Calculated properties

We ran DFT (PBE) on Ca2Ni2Ge (space group Fdd2) and found that its V/N is 19.4 Å³/atom.